Computed values

HSE06 on r2SCAN+rVV10 geometries run on unsupported (001) nanosheet comprising 6 cationic layers of orthorhombic Pca21-Hf0.5Zr0.5O2, polar axis c, Hf and Zr in alternate planes, at -1.5% biaxial strain, with 1 × (OH⁻ added on the positive face and H⁺ added on the negative face) per 26 Å² cell (remark: not checked against measurements; sensitive to the arrangement of H) finished: vacuum level at the polarization's positive face minus that at its negative face = -0.40 eV
HSE06 on r2SCAN+rVV10 geometries run on unsupported (011) nanosheet comprising 4 cationic layers of orthorhombic Pca21-HfO2, polar along c, each face carrying 3 H2O per 37 Å² cell, with 1 H⁺ fewer on the positive face and 1 more on the negative face (remark: not checked against measurements; some molecules are loosely bound and turn easily; sensitive to the arrangement of H) finished: vacuum level at the polarization's positive face minus that at its negative face = -0.09 eV, change in ionisation energy from the bare film (from the bulk band edge, mean of both faces) = 0.09 eV
PBEsol on r2SCAN+rVV10 geometries run on a free-standing (001) film of 6 cation layers cut from polar orthorhombic (Pca21) ZrO2, polar axis c, with 2 HCl taken up on each face per 27 Å² cell, faces named by its polarization as cut (remark: not checked against measurements; the film left that phase as it relaxed, and what it became depends on the search; sensitive to the arrangement of H) finished: vacuum level at the polarization's positive face minus that at its negative face = -0.01 eV
PBEsol on r2SCAN+rVV10 geometries run on a free-standing (0001) film of 3 cation layers cut from wurtzite (P63mc) GaN, 2×2 cell, with 3 × (OH⁻ added on the positive face and H⁺ added on the negative face) per 35 Å² cell (remark: not checked against measurements; sensitive to the arrangement of H) finished: vacuum level at the polarization's positive face minus that at its negative face = 2.39 eV